DFT results

HSE06 (partly with r2SCAN force constants) + T-matrix and Boltzmann transport gives nitrogen at the oxygen position in α-gallium oxide (space group R-3c) (defect charge +5, off-center N resembling an interstitial next to a vacancy, scattering by free carriers excluded, 1e20 defects per cm³, mean over crystal directions) (remark: the same calculation in r2SCAN missed its lab check on dopants that give free carriers; the defect's scattering is probably a little low) a lattice thermal conductivity (T = 300 K, boundary mean free path Λ<sub>b</sub> = 20 nm) of 4.20 W/mK, a lattice thermal conductivity (T = 300 K, boundary mean free path Λ<sub>b</sub> = 100 nm) of 5.60 W/mK and a lattice thermal conductivity (T = 300 K, boundary mean free path Λ<sub>b</sub> = 1000 nm) of 7.73 W/mK.
RPBE//r2SCAN+rVV10 gives the etch step SF6(g) → 3 F (each on 1 Hf) + SF3 (near the surface, with no covalent bond to it), where the SF3 is held as a cation (SF6 breaking its S-F bond) on bare m-HfO<sub>2</sub>(-111) surface (1.31 nm² surface cell) (remark: not checked against measurements) an energy of reaction ΔE<sub>r</sub> for the same dissociation to the most energetically favorable product found (referenced to separated reactants, bonding not necessarily as written) of -0.80 eV.
HSE06 on r2SCAN+rVV10 geometries gives ZrO<sub>2</sub> (polar orthorhombic, No. 29) doped with Y on 3.12% of cation sites and Cl on 1.56% of anion sites (zero stress, one Zr<sub>31</sub>YO<sub>63</sub>Cl special quasirandom structure (SQS)) (remark: not checked against measurements) a calculated E<sub>gap</sub> (counting any defect levels) of 5.36 eV.
LAK on r2SCAN geometries gives a Zn atom (bonded to 4 O; 3.21 Å from the defect) at interstitial H (charge -1; as a hydroxyl; nearest metals Zn at 2.3 Å, Zn at 2.5 Å, Zn at 2.5 Å, Zn at 2.6 Å and Zn at 2.9 Å) in In-Ga-Zn oxide (amorphous, 1:1:4 metal atomic ratio) (remark: such values missed their lab check; a learned potential made the glass; metals trap two of the electrons, and in HSE06 such forms are almost never as stable as charge +1; includes a lasting rearrangement of the glass) a QCC C_Q for Zn-67 of 11.3 MHz.